Simulation summary

BeCN2 (space group Pna21) by r2SCAN, from the elastic constants => polycrystalline P-wave velocity V_P 14.93 km/s, polycrystalline transverse sound velocity 9.66 km/s, Debye temperature θ_D calculated from elastic constants 1720 K
AlBiMg₂O₆ (space group No. 146) by r2SCAN, from the elastic constants => polycrystalline P-wave velocity V_P 7.13 km/s, polycrystalline transverse sound velocity 4.07 km/s, Debye temperature θ_D calculated from elastic constants 612 K
Cl₂CsI (space group No. 166) by r2SCAN+rVV10, from the elastic constants => polycrystalline P-wave velocity V_P 2.62 km/s, polycrystalline transverse sound velocity 1.47 km/s, Debye temperature θ_D calculated from elastic constants 148 K
Ti2Pb2C (space group P63/mmc) by PBE, from the elastic constants => polycrystalline P-wave velocity V_P 3.20 km/s, polycrystalline transverse sound velocity 1.73 km/s, Debye temperature θ_D calculated from elastic constants 200 K
K₂Te₇ (space group No. 148) by r2SCAN+rVV10, from the elastic constants => polycrystalline P-wave velocity V_P 2.63 km/s, polycrystalline transverse sound velocity 1.39 km/s, Debye temperature θ_D calculated from elastic constants 139 K
Cu2ZnTiS4 (space group I-4) by r2SCAN, from the elastic constants => polycrystalline P-wave velocity V_P 5.36 km/s, polycrystalline transverse sound velocity 2.47 km/s, Debye temperature θ_D calculated from elastic constants 309 K
AcRu2Ga2 (space group I4/mmm) by r2SCAN, from the elastic constants => polycrystalline P-wave velocity V_P 3.59 km/s, polycrystalline transverse sound velocity 1.63 km/s, Debye temperature θ_D calculated from elastic constants 197 K